Simulation summary

We ran hybrid DFT (HSE06) on the (001) surface of BaH4O2Br2 [C2/c] (15.2 Å film) and found that its ionization potential (IP) is 7.22 eV.
When the (112̄0) facet of cesium tribromide [R3̄m] (t_film = 9.6 Å) is calculated with DFT (LDA), the ionization potential (IP) is 6.35 eV.
When a 2D sheet of vanadium diselenide [P6̄m2] (4L) is calculated with SCAN+rVV10, the ionization potential (IP) is 5.53 eV.
We ran hybrid DFT (HSE06) on the (010) facet of NiSrF₄ [Cmc2₁] (t_film = 21.5 Å) (remark: not the ground state) and found that its ionization potential (IP) is 7.77 eV.
We ran SCAN+rVV10 on the (11-20) surface of Na2Li2SrP2 [R-3m] (4.4 Å film) and found that its ionization potential (IP) is 2.99 eV.
We ran DFT (PBEsol) on the (110) facet of wolframite-type scandium tantalate (t_film = 7.3 Å) and found that its ionization potential (IP) is 6.81 eV.
When the (112̄0) facet of SnCsSbBr₆ [P312] (t_film = 7.4 Å) is calculated with DFT (PBEsol), the ionization potential (IP) is 6.33 eV.
We ran hybrid DFT (HSE06) on the (110) facet of SnSi₃C₂Ge₂ [Fmm2] (t_film = 12.3 Å) and found that its ionization potential (IP) is 4.98 eV.
When the (11-20) surface of FrRuF6 [R-3m] (4.1 Å film) is calculated with r2SCAN+D3(BJ), the ionization potential (IP) is 8.04 eV.
When a 2D sheet of cadmium iodide [P3̄m1] (4L) is calculated with r2SCAN+D3(BJ), the ionization potential (IP) is 6.60 eV.
We ran TASK on a (001)-oriented film of HgCdTe₂ (thickness: approx. 12 Å, indexing: ordered cell) and found that its ionization potential (IP) is 4.77 eV.
When the (010) facet of AlGaAsSb [Pmm2] (t_film = 10.5 Å) is calculated with DFT (PBEsol), the ionization potential (IP) is 4.71 eV.
We ran PBEsol+SOC on the (110) surface of zinc-blende AlAs [F-43m] (8.0 Å film) and found that its ionization potential (IP) is 5.37 eV. In the lab, AlAs (F-43m) shows an ionisation energy of 6 eV.
We ran DFT (r2SCAN) on the (110) facet of AgScBaS₂Se [Cmcm] (t_film = 7.7 Å) and found that its ionization potential (IP) is 4.72 eV.
We ran DFT (PBEsol) on the (001) facet of ZnBaCl₄ [Pbcn] (t_film = 3.4 Å) and found that its ionization potential (IP) is 7.30 eV.
We ran DFT (r2SCAN) on the (100) facet of Zn₂Cd₃S₅ [C2] (t_film = 8.9 Å) and found that its ionization potential (IP) is 6.28 eV.
We ran mTASK on the (110) facet of ZrMgN₂ [I4₁/amd] (t_film = 7.9 Å) and found that its ionization potential (IP) is 2.95 eV.
When the (010) surface of Cd4HgSe2Te3 [R3m] (4.5 Å film) is calculated with PBEsol+D3(BJ), the ionization potential (IP) is 5.53 eV.
When the (100) surface of In2Ga2AlAs5 [I-4m2] (6.2 Å film) is calculated with hybrid DFT (HSE06), the ionization potential (IP) is 5.32 eV.
We ran HSE06@PBE on the (010) surface of Ga6PAs5 [Cm] (11.9 Å film) and found that its ionization potential (IP) is 5.30 eV.
We ran DFT (r2SCAN) on a (100)-oriented film of SnFr₂I₄ (thickness: approx. 12 Å, indexing: ordered cell) and found that its ionization potential (IP) is 4.66 eV.
When the (112̄0) facet of O3-sodium titanium disulfide [R3̄m] (t_film = 6.9 Å) is calculated with HISS, the ionization potential (IP) is 4.29 eV.
When the (112̄0) facet of CdBaOS [P6₃mc] (t_film = 6.3 Å) is calculated with DFT (PBEsol), the ionization potential (IP) is 4.66 eV.
When the (100) facet of AuAgRb₂H₆ [I4/mmm] (t_film = 8.7 Å) is calculated with LAK, the ionization potential (IP) is 4.96 eV.
We ran hybrid DFT (HSE06) on the (010) facet of ZnCd₂S₂Te [Cm] (t_film = 4.1 Å) and found that its ionization potential (IP) is 6.37 eV.
We ran MGGAC on the (010) surface of Ag2ClBr [Fmm2] (11.8 Å film) and found that its ionization potential (IP) is 6.55 eV.
We ran hybrid DFT (HSE06) on the (112̄0) facet of TlBaAs [P3m1] (t_film = 6.9 Å) and found that its ionization potential (IP) is 3.48 eV.
We ran PBEsol+D3 on the (001) facet of Ca₅Se₄Te [I4/m] (t_film = 11.9 Å) and found that its ionization potential (IP) is 4.59 eV.
We ran hybrid DFT (HSE06) on the (010) facet of HfGeN₂O [Cc] (t_film = 9.3 Å) (remark: doubtful: the cells may differ in a second way, such as a distortion that only some of them made, so their differences needn't come from the stated change) and found that its ionization potential (IP) is 5.13 eV.
We ran DFT (PBEsol) on the (112̄0) facet of Ce₂N₂Se [P3̄m1] (t_film = 3.9 Å) and found that its ionization potential (IP) is 4.38 eV.
We ran vdW-DF2 on a 2D sheet of Mo₃W₂S₄Se₆ [Cm] (2L) (remark: doubtful) and found that its ionization potential (IP) is 5.47 eV.
When the (100) facet of In₄S₃Se₃ [C2] (t_film = 9.8 Å) is calculated with hybrid DFT (HSE06), the ionization potential (IP) is 6.34 eV.